La2Cu4GeSb3 (space group P-4m2) by mBEEF -> ΔEf -0.64 eV per atom
tetragonal MoIr3 (space group I4/mmm, No. 139) by PBEsol+DMFT -> largest long-lived d-shell local moment in the paramagnetic state 0.117 μB, largest instantaneous d-shell magnetic moment 1.758 μB, quasiparticle mass enhancement 1.042
orthorhombic Ge5SiC4 (space group Imm2, No. 44), at 6 GPa by DFT (r2SCAN) -> DOS within ~0.2 eV of EF 0.222 states/eV per atom
tetragonal NbAu4 (space group I4/mmm, No. 139) by r²SCAN+D3(BJ)+SOC -> DOS within ~0.2 eV of EF 0.458 states/eV per atom
monoclinic HfSi4C4Sn (space group Cm, No. 8), +3% biaxial strain in the (001) plane, other dimensions held by hybrid DFT (HSE06) -> calculated energy band gap 0.00 eV
cubic ZrRuCoGa (space group F-43m, No. 216) by DFT (r2SCAN) -> Poisson's ratio (Hill) 0.289, polycrystalline longitudinal sound velocity 5.956 km s⁻¹, polycrystalline shear wave velocity 3.244 km s⁻¹, θD from the mean sound velocity 441.7 K
Ba2PbTeO6 (space group C2/m) by hybrid DFT (HSE06) (remark: doubtful: two programs disagree under PBEsol) -> calculated smallest direct gap 4.085 eV
monoclinic SnH2F2 (space group C2/c, No. 15) by HSE06+D3 (remark: doubtful: it relaxed to a cell whose proportions differ from the given one's by over 8%) -> volume 14.7 Å3/atom
trigonal HfZrSnTe6 (space group P3m1, No. 156), +1.6% biaxial strain in the (11-20) plane by r²SCAN+rVV10 -> lattice parameter along the a axis 4.070 Å, lattice constant c 20.67 Å, calculated density 6.536 g/cm^3, average nearest-neighbor distance 2.914 Å, min. Zr–1NN distance 2.916 Å, maximum first-shell bond length around zirconium 2.934 Å
cubic CaMnF6 (space group Fm-3m, No. 225) by hybrid DFT (HSE06) -> total magnetic moment per atom 0.38 Bohr magnetons per atom
tetragonal Ru7Ir (space group I4/mmm, No. 139) by hybrid DFT (HSE06) (remark: doubtful: it includes the strain energy of another functional's geometry) -> ΔEf 0.09 eV per atom
orthorhombic Ga5Al3P8 (space group Amm2, No. 38), -3% uniaxial strain along [001], other dimensions held by DFT (LDA) -> calculated energy band gap 1.22 eV
tetragonal NaClF (space group I4/mmm, No. 139), +1.6% biaxial strain in the (110) plane, other dimensions held by DFT (PBEsol) -> calculated smallest direct gap 2.081 eV
tetragonal NbMoGa6 (space group P4/mmm, No. 123) by hybrid DFT (HSE06) (remark: without LO-TO splitting) -> highest Γ-point phonon frequency 251 cm^-1
orthorhombic Fe2Tl2As (space group Fmm2, No. 42) by DFT (PBE) -> volume 21.8 Å3/atom
orthorhombic VCr2GaB4 (space group Pmmm, No. 47) by DFT (r2SCAN) -> calculated density 6.359 g/cm^3, average nearest-neighbor distance 1.960 Å, lattice parameter along the a axis 2.944 Å, lattice parameter b 2.955 Å
monoclinic Sc2BiSbSe6 (space group Cm, No. 8) by r²SCAN+rVV10+SOC (remark: doubtful: it includes the strain energy of another functional's geometry) -> ΔEf -1.11 eV per atom
rhombohedral Zr2W3Cr (space group R-3m, No. 166) by DFT (r2SCAN) -> DOS within ~0.2 eV of EF 0.464 states/eV per atom
trigonal Pb7Sn2 (space group P-31m, No. 162) by DFT (LDA) (remark: doubtful: it includes the strain energy of another functional's geometry) -> ΔEf 0.01 eV per atom
Ba3SrMg4 (space group P4/mmm), +1.5% uniaxial strain along [001] by DFT (r2SCAN) -> DOS within ~0.2 eV of EF 0.835 states/eV per atom, uniaxial normal stress (compression negative) 0.134 GPa
hexagonal Lu6NiIn2 (space group P-62m, No. 189) by PET-OMat-S (machine-learned potential) -> K0 55 GPa
BaAgCu2 (space group R-3m) by MS-PBEl -> DOS within ~0.2 eV of EF 0.427 states/eV per atom, mean carrier speed at the Fermi energy 5.543 10⁵ m/s
orthorhombic Cd4MgHgBe2Te8 (space group Imm2, No. 44) by hybrid DFT (HSE06) -> maximum first-shell bond length around tellurium 2.861 Å
LaNiGa3 (space group I4mm) by DFT (r2SCAN) -> lattice parameter along the a axis 4.275 Å, lattice constant c 10.23 Å, calculated density 7.228 g/cm^3, average nearest-neighbor distance 2.537 Å, min. Ga–1NN distance 2.362 Å, maximum first-shell bond length around gallium 2.401 Å